[r2SCAN meta-GGA] monoclinic HfO2 in P21/c, Ba on Hf's site next to a vacancy of O, on the O site with 3 Hf neighbours at a mean 2.08 Å, net spin 0 μB at charge -2 and 1 μB at charge -3 (remark: a lower electronic state was found; one charge would lose its carrier to a band; the host also self-traps holes; such energies were too low in their lab check): vertical emission energy for radiative capture of a hole by the defect in charge state -3 = 3.98 eV
[HISS] hexagonal boron nitride, magnesium on the boron site, spin state with total moment 1 μB for defect charge 0 and 0 μB for defect charge -1 (remark: it has rearranged away from the named sites; such values missed their lab check): vertical PL energy, conduction band electron captured by the defect at q = 0 = 3.23 eV, vertical photoionization energy for electron emission from charge state -1 = 4.79 eV, vertical emission energy for radiative capture of a hole by the defect in charge state -1 = 1.47 eV, Franck-Condon photoionization energy for hole release from charge 0 = 3.03 eV
[HSE06 hybrid DFT] 4H-silicon carbide in P6_3mc, hexagonal, arsenic on the silicon site paired with boron on the carbon site, on the quasi-cubic site of C and the quasi-cubic site of Si, net spin 1 μB at charge +1 and 0 μB at charge 0 (remark: such energies were too low in their lab check): vertical PL energy, conduction band electron captured by the defect at q = +1 = 2.69 eV, Franck-Condon photoionization energy for hole release from charge +1 = 0.45 eV
[DD-r2SCAN] HfZrO4 in Pc, C on O's site next to interstitial H, on the O site with 2 Hf + 1 Zr neighbours at a mean 2.11 Å, net spin 1 μB at charge +2 and 0 μB at charge +1, in a metastable form at charge +1 (remark: it has rearranged away from the named sites; one charge is never the lowest (negative U); such values missed their lab check): vertical PL energy, conduction band electron captured by the defect at q = +2 = 2.43 eV, vertical photoionization energy for electron emission from charge state +1 = 4.69 eV
[HISS] aluminum nitride (AlN), sulfur on the nitrogen site paired with a vacant aluminum site, spin magnetic moments of 2 and 1 μB in charge states 0 and -1, respectively, metastable in charge state -1 (remark: such values missed their lab check): vertical PL energy, conduction band electron captured by the defect at q = 0 = 3.16 eV, vertical photoionization energy for electron emission from charge state -1 = 4.92 eV, vertical emission energy for radiative capture of a hole by the defect in charge state -1 = 1.70 eV, Franck-Condon photoionization energy for hole release from charge 0 = 3.46 eV
[HSE06 hybrid DFT] silicon (Si), substitutional carbon atom paired with an iron interstitial, spin magnetic moments of 3 and 2 μB in charge states +1 and 0, respectively, metastable in charge state +1 (remark: the pair isn't bound at some charges; such energies were too low in their lab check): vertical PL energy, conduction band electron captured by the defect at q = +1 = 0.30 eV, vertical photoionization energy for electron emission from charge state 0 = 0.52 eV, vertical emission energy for radiative capture of a hole by the defect in charge state 0 = 0.62 eV, Franck-Condon photoionization energy for hole release from charge +1 = 0.84 eV
[HISS] α-alumina in R-3c, rhombohedral, rhenium on the aluminum site, spin state with total moment 2 μB for defect charge +2 and 3 μB for defect charge +1 (remark: such values missed their lab check): vertical PL energy, conduction band electron captured by the defect at q = +2 = 5.79 eV, vertical photoionization energy for electron emission from charge state +1 = 8.26 eV, vertical emission energy for radiative capture of a hole by the defect in charge state +1 = 1.19 eV, Franck-Condon photoionization energy for hole release from charge +2 = 3.65 eV
[HSE06 hybrid DFT] β-Ga2O3 in C2/m, K on Ga's site, on the Ga site with 6 O neighbours at a mean 2.00 Å, net spin 1 μB at charge -1 and 0 μB at charge -2 (remark: one charge is never the lowest (negative U); such energies were too low in their lab check): vertical PL energy, conduction band electron captured by the defect at q = -1 = 1.31 eV, vertical photoionization energy for electron emission from charge state -2 = 3.61 eV
[r2SCAN meta-GGA] MgO in Fm-3m, Pd on Mg's site, net spin 0 μB at charge +2 and 1 μB at charge +1 (remark: such energies were too low in their lab check): vertical PL energy, conduction band electron captured by the defect at q = +2 = 3.18 eV, Franck-Condon photoionization energy for hole release from charge +2 = 2.51 eV
[DD-r2SCAN] CaF2 in Fm-3m, vacancy of Ca, net spin 0 μB at charge 0 and 1 μB at charge -1 (remark: a lower electronic state was found; such values missed their lab check): vertical PL energy, conduction band electron captured by the defect at q = 0 = 2.84 eV, Franck-Condon photoionization energy for hole release from charge 0 = 9.92 eV
[HISS] gallium arsenide (GaAs), selenium on the arsenic site paired with a hydrogen interstitial, spin magnetic moments of 0 and 1 μB in charge states +2 and +1, respectively, metastable in charge state +1 (remark: one charge is never the lowest (negative U); the pair isn't bound at some charges; such values missed their lab check): vertical PL energy, conduction band electron captured by the defect at q = +2 = 0.22 eV, vertical photoionization energy for electron emission from charge state +1 = 1.04 eV, vertical emission energy for radiative capture of a hole by the defect in charge state +1 = 0.68 eV, Franck-Condon photoionization energy for hole release from charge +2 = 1.50 eV
[r2SCAN meta-GGA] bixbyite indium oxide in Ia-3, cubic, fluorine on the oxygen site paired with a vacant indium site, indium site having 6 oxygen neighbours, mean distance 2.19 Å, excess of spin-up over spin-down worth 2 μB at charge +2 and 1 μB at charge +1 (remark: the same atoms are lower as another defect; one charge would lose its carrier to a band; such energies were too low in their lab check): vertical PL energy, conduction band electron captured by the defect at q = +2 = 1.01 eV